* amorphous InGaZnO4, O atom (bonded to 2 Ga and 1 Zn; 2.49 Å from the defect) at an O vacancy holding two H (charge 0; as two H on metals; the missing O was bonded to 2 Ga and 1 Zn; nearest metals Ga at 1.9 Å, Zn at 2.1 Å, Ga at 2.5 Å, Ga at 3.1 Å and Zn at 3.4 Å): r2SCAN meta-GGA (remark: not checked against measurements; a learned potential made the glass; with the core hole its sign may differ) O 1s BE shift (initial state only) vs. mean O BE of the defect-free film -0.07 eV, initial-state chemical shift of the O 1s XPS binding energy from the same atom's defect-free value -0.44 eV